Simulation summary

- BaSrGa2Al2 (space group P4mm), Li substituting for Ga (site 1 of 2), 1 in 8: DFT-r2SCAN cell parameter a 4.419 Å, length of lattice vector c 8.349 Å, avg. dopant–NN distance (4 neighbors) 2.712 Å, relative change in mean atomic volume 2.569 %
- Ag8Ga (space group I4/mmm), (100) surface, 8.5 Å film: DFT-HSE06 vacuum work function 4.1 eV